## TaRuAgCu (Pmmm)
MACE-MPA-0 (machine-learned potential) results
bulk modulus B: 174 GPa

## Sc2MgS4 (R3m)
DFT-PBEsol results
remark: without LO-TO splitting
highest optical phonon frequency at Γ: 419 1/cm

## YRu2P2 (I4/mmm)
TM results
E_f: -1.09 eV/atom

## CuAg3 (Pm-3m)
DFT (r2SCAN) results
cell volume per atom: 15.9 Å³ per atom